First-principles data

* tetragonal FeCo₂PtN in P4/mmm, biaxial ε∥ = -2%, (001) plane: DFT (LDA) magnetic moment 1.1 Bohr magnetons per atom
* orthorhombic osmium tetrachloride in Cmmm, +2% biaxial (001) strain at constant perpendicular cell length: HSE06+D3 magnetic moment 0.0 Bohr magnetons per atom
* Ce2SeH4 in R-3m: DFT (PBEsol) magnetic moment 0.3 Bohr magnetons per atom
* cubic Hf₂CrMn in Fm-3m: DFT (LDA) magnetic moment 0.5 Bohr magnetons per atom
* triclinic C₁₀H₈Cl₂CuI₂N₂ in P-1, +0.5% uniaxial deformation along [100]: optB88-vdW magnetic moment 0.0 Bohr magnetons per atom
* trigonal Cu₂CrGaO₄ in P-3m1, parallel spins: DFT (r2SCAN) magnetic moment 0.4 Bohr magnetons per atom
* orthorhombic FrTlMnF₅ in Pmmm: DFT (PBEsol) magnetic moment 0.0 Bohr magnetons per atom
* FeZn in P4/mmm: vdW-DF-cx magnetic moment 1.1 Bohr magnetons per atom